Computed values

| Crystal | System | Method | Remark | Harmonic wavenumber [cm-1] | Harmonic wavenumber with D in place of H [cm-1] |
|---|---|---|---|---|---|
| α-cristobalite SiO2(101) slab bearing 4.9 single silanols (≡Si-OH) per square nanometer of surface | band of the O-H stretch of weakly hydrogen-bonded OH bonded to Si (the lower in wavenumber of 2 such; one mode per cell) at the reacting site before the step O-H* + BCl3 → O-BCl2* + HCl, 1.6 nm² surface cell | r2SCAN+rVV10 | such values missed their lab check in r2SCAN+rVV10 | 3697 | 2693 |